{"compound": "KRhF₆", "space_group": "R3̄m", "system": "(112̄0) face, 7.5 Å thick film", "method": "HSE", "calculated band gap [eV]": 1.97}
{"compound": "YRh₂NiB", "space_group": "P2/m", "system": "manganese replacing nickel, 1 of 6 replaced", "method": "GGA-PBEsol", "substitution energy [eV]": 1.03}
{"compound": "Ca₂Mg₆Y", "space_group": "P6/mmm", "method": "GGA-PBEsol", "formation energy [eV/atom]": -0.05}
{"compound": "K₂NaRhF₆", "space_group": "Fm3̄m", "system": "ruthenium replacing rhodium, 1 of 4 replaced", "method": "GGA-PBEsol", "net spin moment of the cell [μB]": 1, "largest spin moment on one atom [μB]": 0.678}
{"compound": "AgCu₈", "space_group": "R3̄", "system": "(0001) face, 18.8 Å thick film", "method": "SOGGA", "remark": "doubtful: it includes the strain energy of another functional's geometry", "surface energy [J/m2]": 1.76}
{"compound": "Na₂SiTeO₆", "space_group": "R3", "system": "neutral antisite silicon on the tellurium sublattice, 40 atoms per supercell", "method": "r2SCAN+D3(BJ)", "net spin moment of the cell [μB]": 2, "largest spin moment on one atom [μB]": 0.479}
{"compound": "Zn₂Sn₂GeO₈", "space_group": "C2/m", "system": "(100) face, 5.2 Å thick film", "method": "HSE06@PBE", "calculated smallest direct gap [eV]": 4.103}
{"compound": "SrNi₂Ge₂", "space_group": "I4/mmm", "system": "(101) face, 7.6 Å thick film", "method": "GGA-PBEsol", "surface energy [J/m2]": 1.14}
{"compound": "LiLaAg₂P₂", "space_group": "P3̄m1", "method": "HSE", "calculated band gap [eV]": 0.41}
{"compound": "CoTi₂S₄", "space_group": "C2/m", "system": "(010) face, 6.6 Å thick film", "method": "GGA-PBEsol", "work function [eV]": 4.89}
{"compound": "chalcopyrite AgAlTe₂", "system": "tungsten replacing silver, 1 of 8 replaced", "method": "BLYP", "remark": "doubtful: a missing or small moment may come from starting with too little spin, or none", "net spin moment of the cell [μB]": 1, "largest spin moment on one atom [μB]": 0.584}
{"compound": "CdSiN2", "space_group": "Pna21", "system": "(010) surface, 10.0 Å film", "method": "HSE", "surface energy [J/m2]": 1.83}
{"compound": "TaMn₄Rh", "space_group": "F4̄3m", "system": "chromium replacing manganese, 1 of 16 replaced", "method": "r²SCAN", "remark": "doubtful: the average over energy may be far from the value at the Fermi level itself, and can even change the other way", "density of states within about 0.4 eV of the Fermi level [states/eV per atom]": 1.081}
{"compound": "InAl₅SbAs₅", "space_group": "Pmm2", "method": "MACE-MPA-0 (machine-learned potential)", "volume [Å³/atom]": 25.2}
{"compound": "LaTiO₃", "space_group": "P1̄", "system": "neutral vacancy on the lanthanum sublattice, 30-atom cell, μ_i = μ_i(pure element)", "method": "MACE-MPA-0 (machine-learned potential)", "formation energy [eV]": 3.13}
{"compound": "MgFeC₂O₆", "space_group": "R3̄", "method": "r²SCAN", "density of states within about 0.4 eV of the Fermi level [states/eV per atom]": 0.277, "spin polarisation near the Fermi level [%]": -100, "largest spin moment on one atom [μB]": 3.598}